{"formula": "Ni2FeTa", "sg": "I4/mmm", "xc": "EAM (force field)", "volume [Å³ per atom]": 12.0}
{"formula": "ordered Sr0.5Ca0.5S0.5Se0.5", "sg": "R3m", "xc": "MACE-MPA-0 (machine-learned potential)", "volume [Å³ per atom]": 27.2}